{"formula": "Fe4NiPt", "sg": "Pmmm", "xc": "r²SCAN", "volume-specific absorption cross-section σ_abs/V of a small sphere in H₂O (400–700 nm) [μm²/μm³]": 15, "volume-specific absorption cross-section σ_abs/V of a small sphere in H₂O (700–1350 nm) [μm²/μm³]": 5.3}
{"formula": "InCr4S8", "sg": "F-43m", "xc": "r²SCAN", "volume-specific absorption cross-section σ_abs/V of a small sphere in H₂O (400–700 nm) [μm²/μm³]": 7.5, "volume-specific absorption cross-section σ_abs/V of a small sphere in H₂O (700–1350 nm) [μm²/μm³]": 2.7}